DD-PBE0 on HSE06 geometries predicts that Ru in an interstitial position (Ru(i)) in monoclinic hafnium dioxide (charge +1, spin 1/2, about Ci symmetry, nucleus: Hf with 7 O at 2.03 to 2.28 Å, 3.3 Å from the atom with the most spin, mean of 2 alike) (remark: hardly checked against measurements for such a metal; the isotropic part lacks core polarization) has a Hf-177 isotropic HFCC of -1.11 MHz and an axial part (A∥ − A_iso)/2 of the ¹⁷⁷Hf hyperfine tensor of -0.07 MHz.